Within HSE06, BeHg2ZnSeTe3 (Pm) is found to have a formation energy referenced to the Pmm2 phases of Hg3ZnSeTe3 and Be3ZnSeTe3 of 12.16 meV atom⁻¹.